DFT results

orthorhombic CaCl$_2$(010) (space group Pnnm), 9.7 Å film by DFT-PBE => ionization energy 7.8 eV
As, two-dimensional structure, under +2% of biaxial strain in its plane by DFT (LDA) => ionization energy 4.3 eV
K$_2$PtSi$_2$(11$\bar{2}$0) (space group P$\bar{3}$m1), 8.6 Å film by DFT-PBE => ionization energy 3.6 eV
HgCd$_2$SeTe$_2$(100) (space group I$\bar{4}$m2), 4.6 Å film by DFT-PBE => ionization energy 5.3 eV
zinc-blende SiGe (space group F-43m), (110) surface, 9.8 Å film, hydrogen-capped by DFT (LDA) => ionization energy 4.6 eV
rhombohedral SbI$_3$ (space group R$\bar{3}$), two-dimensional structure, 1 layer by r2SCAN+D3(BJ) => ionization energy 6.3 eV
ZrSiO$_4$(110) (space group I4$_1$/amd), 7.0 Å film by DFT-PBE => ionization energy 7.7 eV
GaSe, two-dimensional structure by DFT-PBEsol => ionization energy 5.9 eV